Simulation summary

HSE06 run on monoclinic hafnia, Ba–Li defect pair (Ba_Hf–Li_i), charge 0, spin 1/2, about C1 symmetry, nucleus: Hf with 7 O at 2.00 to 2.35 Å, 2.13 Å from the atom with the most spin (remark: this charge is never the stable one; the isotropic part lacks core polarization) finished: principal ¹⁷⁷Hf hyperfine value (smallest in size) = -11.8 MHz, principal ¹⁷⁷Hf hyperfine value (middle in size) = -13.2 MHz, principal ¹⁷⁷Hf hyperfine value (largest in size) = -14.0 MHz
rev-vdW-DF2 run on a-Si3N4 with NH2 and NH surface densities of 4.3 and 4.3 nm⁻², band of the rock of NH2 bonded to Si (3 modes per cell) at the reacting site before the step N-H* + Hf(NMe2)4 → N-Hf(NMe2)3* + HNMe2, simulation cell of 1.2 nm² (remark: such values missed their lab check in r2SCAN+rVV10; one small patch, and a learned potential made the glass) finished: harmonic wavenumber (intensity-weighted mean) = 845 cm-1
DD-RSH-CAM run on monoclinic Al7BN8 (Cm, no. 8), substitutional Na on the Al site (Na_Al), ordered alloy, Wyckoff position 4b, coordinated by 4 N at an average distance of 1.90 Å (remark: this charge state isn't settled) finished: distance from the Na atom to its nearest neighbour, N (charge -1) = 2.16 Å, displacement of the Na atom from the lattice site (charge -1) = 0.11 Å, distance from the Na atom to its nearest neighbour, N (charge -2) = 2.13 Å, displacement of the Na atom from the lattice site (charge -2) = 0.10 Å
RPBE run on a Ge dangling bond (backed by three Ge) near the interface of GeO2 on Ge(001), 0.9 Å into the Ge from interface 1, total charge 0, reaction: Ge• + H2O → Ge-OH + H (remark: one path at one site in one model; the bonds that change differ from those named; the released atom ends up bonded, not free; may include a change elsewhere in the stack; not checked against measurements) finished: reverse barrier = 0.27 eV
rev-vdW-DF2 run on MoCp(CO)2(NO) adsorbed on Mo(110) precovered with 4.6 O per nm², A = 1.75 nm² finished: net Bader charge on the adsorbate = -2.72 e, work function change on adsorption = -0.52 eV, highest harmonic wavenumber of the adsorbate = 3159 cm-1
r2SCAN+rVV10 run on (101) face of alpha-cristobalite SiO2 carrying 4.9 hydroxyls per square nanometre as single silanols, C atom (in CH6AlN2; bonded to 3 H and Al) of the adsorbed product of the step O-AlMe2* + N2H4 → O-AlMe(NHNH2)* + CH4 (earlier: AlMe3 monomer binds at O-H and loses Me as CH4), adsorbate coverage of 0.61 per nm² (remark: the product may have lower forms) finished: bond length C-H = 1.09 Å, bond length C-Al = 1.94 Å, height above the adsorbate-free surface's top heavy atom = 2.4 Å
G0W0@ωB97X-D3(BJ)//ωB97X-D3(BJ) run on gaseous ZrCl2(OEt), name: dichloro(ethoxo)zirconium (remark: not checked against measurements) finished: binding energy of occupied level 7 (counted from the highest, with levels of like energy grouped) = 12.9 eV, binding energy of occupied level 8 (counted from the highest, with levels of like energy grouped) = 14.1 eV, binding energy of occupied level 9 (counted from the highest, with levels of like energy grouped) = 15.1 eV, binding energy of occupied level 10 (counted from the highest, with levels of like energy grouped) = 16.5 eV, binding energy of occupied level 11 (counted from the highest, with levels of like energy grouped) = 16.8 eV, binding energy of occupied level 12 (counted from the highest, with levels of like energy grouped) = 20.9 eV
HSE06 at r2SCAN's lattice run on c-boron nitride, C–vacancy defect pair (C_N–V_B), charge -1, nearly C3v symmetry, atom: the defect's C, with 3 B as neighbours finished: single-atom (Einstein) wavenumber (stiffest axis, with all other atoms held) = 997 cm-1
PBEsol run on Si(100)-(2×1), with one H on each dimer atom, band of the C-O stretch of O bonded to C and Ir (mixed with the antisymmetric deformation of CH3 bonded to C; C-C stretch of CH bonded to two C; the lower in wavenumber of 2 such; one mode per cell) at the reacting site after the step Si-H* + Ir(acac)3 → Si-Ir(acac)2* + Hacac, 1.2 nm² cell (remark: the product may have lower forms) finished: mean length of the stretching bonds = 1.287 Å
PBE0-D3(BJ)//ωB97X-D3(BJ) run on gas-phase ligand exchange MoO2(acac)2 + SiH2I2 → MoO2(acac)I + SiH2IOC(CH3)(CHC(CH3)(O)), acac: acetylacetonate (remark: not checked against measurements; a far lower saddle may exist) finished: activation enthalpy at 298 K (from separated reactants, singlet path) = 22.0 kJ/mol
r2SCAN+rVV10 run on a 3-atom Nb cluster on monolayer MoTe2, unreacted with the surface (remark: this method missed its lab check; the heaped form may be barely stable, or a saddle) finished: energy of the heaped or upright form less the flat-lying form = 0.90 eV
RPBE run on diffusion of the pair of substitutional Mo and a vacancy on Al sites along the coincidence interface of Al3Sc(111) with O-terminated α-quartz SiO2(0001), domain-matched at 3:4 surface unit cells, 30° twist, SiO2 carrying strains of 1.7% and 1.7% (remark: the same calculation in r2SCAN missed its lab check; an idealized interface; a lower structure may exist) finished: migration barrier (along [10-1]) = 3.19 eV, migration barrier (along [-12-1]) = 3.19 eV, migration barrier in the easiest direction minus the bulk's = 1.28 eV, migration barrier in the easiest direction minus the bulk's, plus the segregation energy = -0.78 eV
PBEsol run on Sn-alloyed polar Pca2₁ ZrO2 with Sn on 6.25% of cation sites, single-domain (001) epitaxial film at -2% in-plane biaxial strain, single Zr30Sn2O64 SQS, 1 ∥ long axis, 3 ∥ polarization defined relative to the fluorite phase (remark: not checked against measurements) finished: elastic constant C44 = 86 GPa, elastic constant C55 = 92 GPa, elastic constant C66 = 137 GPa
PBEsol on r2SCAN geometries run on cubic trimolybdenum silicide (Pm-3n, no. 223), interstitial Ti (Ti_i) (remark: not checked against measurements; it pushes an atom of Mo off its site) finished: solution energy (against bulk Ti) = 6.57 eV
LAK ΔSCF on r2SCAN geometries run on amorphous Ga-Zn oxide (Ga:Zn = 5:1), Ga atom (neighbours O at 1.84, 1.84 and 1.86 Å; H at 1.62 Å; nearest metal Ga at 3.05 Å; 1.62 Å from the defect) at an O vacancy with one H 2.2 Å away (charge -1; as H on metal; the missing O was bonded to 2 Ga and 1 Zn; the metals nearest to the vacant site are Ga at 1.6 Å, Ga at 1.7 Å, Zn at 2.4 Å, Ga at 3.0 Å and Ga at 3.1 Å) (remark: not checked against measurements; a learned potential made the glass; metals trap two of the electrons; without the cell's charged background, about 0.2 eV higher per unit of positive charge) finished: core-level Ga 2p binding-energy shift (relative to its element's mean in the defect-free film) = 0.42 eV
harmonic transition-state theory on optB88-vdW//rev-vdW-DF2 run on surface reaction Ta(CH3)3Cl2(a) → Ta(CH3)2Cl2(a) + CH3(a) on Si-terminated TaSi2(10-12) with H preadsorbed at 13.8 atoms nm⁻², A = 1.53 nm² (remark: the same calculation in rev-vdW-DF2 missed its lab check on clean surfaces' barriers; the surface itself rearranges; may be too fast, as any rise to the separated fragments isn't counted) finished: log10 of the forward rate constant in s⁻¹ (200 °C) = 0.5, log10 of the forward rate constant in s⁻¹ (300 °C) = 2.4, log10 of the forward rate constant in s⁻¹ (400 °C) = 3.7, log10 of the reaction probability per collision from the gas (300 °C, if the layer doesn't block it) = -9.1
HSE06 run on 4H-silicon carbide (P63mc, no. 186), complex formed by substitutional S on the C site and substitutional vanadium on the Si site, 4H polytype, charge +1, spin 1, on the quasi-cubic site of C and the quasi-cubic site of Si, about C3v symmetry, nucleus: C with 3 Si at 1.84 to 1.85 Å and 1 V at 1.98 Å, 1.98 Å from the atom with the most spin, mean of 3 alike finished: principal ¹³C hyperfine value (smallest in size) = -7.58 MHz, principal ¹³C hyperfine value (middle in size) = -11.6 MHz, principal ¹³C hyperfine value (largest in size) = -12.9 MHz, core-polarization part of the isotropic ¹³C hyperfine coupling = 1.27 MHz
rev-vdW-DF2 run on SiH2Cl adsorbed on the CO-precovered Si-terminated CoSi2(111) surface (3.6 CO/nm²), A = 1.12 nm² finished: net Bader charge on the adsorbate = 0.00 e, work function change on adsorption = 0.10 eV, highest harmonic wavenumber of the adsorbate = 2114 cm-1
PBE0-D3(BJ)//ωB97X-D3(BJ) run on the reactant complex of the gas-phase addition W((CH3)3CN)2(N(CH3)2)2 + SiH2Cl2 → W(SiH2ClNC(CH3)3)((CH3)3CN)(N(CH3)2)2Cl, singlet (remark: not checked against measurements) finished: enthalpy at 298 K relative to the separated reactants = -23.3 kJ/mol
r2SCAN+rVV10 run on rock-salt MgO with 1 Li for Mg and 1 F for O in 16 formula units, lowest arrangement found, stress-free, space group I4mm, pseudocubic axes a ≤ b ≤ c (remark: not checked against measurements) finished: lattice constant a = 4.179 Å, lattice constant b = 4.190 Å, lattice constant c = 4.190 Å, volume per formula unit = 18.34 Å³
r2SCAN run on In-Zn-O in the amorphous phase (In:Zn at. ratio 1:3), In atom (bonded to 5 O; 3.45 Å from the defect) at an O vacancy (charge +2; the missing O was bonded to 1 In and 2 Zn; nearest metals Zn at 2.2 Å, In at 2.2 Å, Zn at 2.2 Å, Zn at 2.5 Å and Zn at 2.8 Å) (remark: such values missed their lab check, which had only other elements; a learned potential made the glass) finished: quadrupole coupling C_Q of ¹¹⁵In = 285 MHz, field-gradient asymmetry η = 0.66
B3LYP-D4/C-PCM run on transition state in the aqueous cleavage of the Ge-H bond of GeH(SiH3)2-H (a cluster model of SiGe) by NH2O⁻, 3 further explicit waters, etchant at 1 mol/L, direct path with no adduct; at this point: Ge-O forms, Ge-H breaks and 2 H transfers finished: Ge-H distance (bond to the leaving group) = 2.241 Å, magnitude of the imaginary frequency = 822 cm-1, Ge-O distance (forming bond) = 1.918 Å, angle between the forming bond and the bond to the leaving group = 175 degrees
ωB97M-V//ωB97X-D3(BJ) run on gas-phase ligand metathesis Hf(N(CH3)2)4 + SiH2I2 ⟶ Hf(N(CH3)2)3I + SiH2IN(CH3)2 (remark: not checked against measurements) finished: reaction enthalpy at 298 K = -107.5 kJ/mol, Gibbs energy of reaction at 100 °C and 1 bar = -104.0 kJ/mol, Gibbs energy of reaction at 200 °C and 1 bar = -103.3 kJ/mol, Gibbs energy of reaction at 300 °C and 1 bar = -102.7 kJ/mol, Gibbs energy of reaction at 400 °C and 1 bar = -102.2 kJ/mol
HSE06 run on α-aluminum oxide, F–La defect pair (F_O–La_Al), charge 0, spin 1/2, about C1 symmetry, nucleus: Al with 5 O at 1.78 to 2.07 Å, 2.79 Å from the atom with the most spin (remark: this charge is never the stable one; the isotropic part lacks core polarization) finished: principal ²⁷Al hyperfine value (smallest in size) = 56.5 MHz, principal ²⁷Al hyperfine value (middle in size) = 56.8 MHz, principal ²⁷Al hyperfine value (largest in size) = 71.6 MHz
transition-state theory with Eckart tunneling on ωB97M-V//ωB97X-D3(BJ) run on vapor-phase conversion of HfCl4 to Hf(N(CH3)2)Cl3 by protonolysis with HN(CH3)2 (byproduct HCl) (remark: this method missed its lab check on rates) finished: log10 of the rate constant in cm³ molecule⁻¹ s⁻¹ (100 °C, high-pressure limit) = -21.8, log10 of the rate constant in cm³ molecule⁻¹ s⁻¹ (200 °C, high-pressure limit) = -20.0, log10 of the rate constant in cm³ molecule⁻¹ s⁻¹ (300 °C, high-pressure limit) = -18.9, log10 of the rate constant in cm³ molecule⁻¹ s⁻¹ (400 °C, high-pressure limit) = -18.1
PBEsol on HSE06 geometries run on germanium, C–vacancy pair (C_Ge–V_Ge), at the measured lattice, charge -1, spin 1/2, about Cs symmetry, nucleus: Ge with 4 Ge at 2.44 to 2.48 Å, 3.55 Å from the atom with the most spin (remark: sensitive to the k-mesh; the isotropic part lacks core polarization) finished: isotropic ⁷³Ge hyperfine coupling a = -9.12 MHz, axial ⁷³Ge hyperfine coupling b (A∥ = a + 2b) = -1.98 MHz
r2SCAN+rVV10 run on a shorted capacitor of wurtzite Al0.86B0.14N (0001) between Ta-ended TaN(111) electrodes, 8 cation planes thick, ordered alloy with zigzag chains of the rarer cation, rock-salt TaN strained to fit the film, single domain, planes counted from the interface that the polarization points away from (remark: not checked against measurements; an interface reacted) finished: density of states at the Fermi level in cation plane 7 = 0.0040 per eV per cation, density of states at the Fermi level in cation plane 8 = 0.031 per eV per cation
RPBE//r2SCAN+rVV10 run on initially clean wurtzite ZnO(10-10) surface after adsorption of 3.0 HCl molecules per nm², removal of one surface atom as H2O(g), cell area 1.34 nm² (remark: not checked against measurements; an upper bound) finished: removal energy (at the easiest site found, with any ligands taken from the surface) = 2.22 eV
r2SCAN on a learned potential's geometries run on an extra O atom in amorphous Ti35Si22N43, mean over cells (remark: a learned potential made the glass; too high, as those sites weren't relaxed in DFT) finished: median energy of its other sites above the most stable = 2.23 eV
HSE06 run on wurtzite AlN (P63mc), Ca on Al's site next to Sc on Al's site, charge +1, spin 1, about Cs symmetry, nucleus: N with 4 Al at 1.85 to 1.90 Å, 2.8 Å from the atom with the most spin, mean of 2 alike finished: isotropic ¹⁴N hyperfine coupling a = 1.68 MHz, axial ¹⁴N hyperfine coupling b (A∥ = a + 2b) = 1.65 MHz, quadrupole coupling eQVzz/h of ¹⁴N = 0.15 MHz, field-gradient asymmetry η = 0.27, net spin on the atom (in its Voronoi cell) = 0.057 electrons, net s spin on the atom (in its PAW sphere) = 0.002 electrons
RPBE run on intergranular diffusion of H along the Σ5 (001) twist grain boundary of fcc Ir (remark: the same calculation in r2SCAN missed its lab check) finished: migration barrier of the interstitial H (along [310]) = 0.40 eV, migration barrier of the interstitial H (along [-130]) = 0.40 eV
transition-state theory with Eckart tunneling on ωB97M-V//ωB97X-D3(BJ) run on the gas-phase protolysis Mo(CH3O)2Cl3 + CH3OH → Mo(CH3O)3Cl2 + HCl (remark: this method missed its lab check on rates; overstated, as the saddle lies below the reactants) finished: log10 of the rate constant in cm³ molecule⁻¹ s⁻¹ (100 °C, high-pressure limit) = -13.3, log10 of the rate constant in cm³ molecule⁻¹ s⁻¹ (200 °C, high-pressure limit) = -13.7, log10 of the rate constant in cm³ molecule⁻¹ s⁻¹ (300 °C, high-pressure limit) = -13.8, log10 of the rate constant in cm³ molecule⁻¹ s⁻¹ (400 °C, high-pressure limit) = -13.9